{"formula": "Mo(110), with half a layer of O in threefold hollows (2×1)", "case": "surface Mo atom (bonded to 2 O and 10 Mo, and to O of the adsorbate; 1.1 Å below the adsorbate-free surface's top heavy atom) beside reacted Si(OEt)4 (split into C6H15O3Si (on Mo and O) and C2H5O (on Mo)), coverage 0.89 per nm²", "xc": "PBEsol ΔSCF on r2SCAN+rVV10 geometries", "remark": "its lab check passed, but had no case like this; other products may be lower", "core-level Mo 3d5/2 binding energy (from the Fermi level, calibrated to one measured line) [eV]": 228.36, "core-level Mo 3d5/2 binding-energy shift (relative to the substrate's own line) [eV]": 0.46}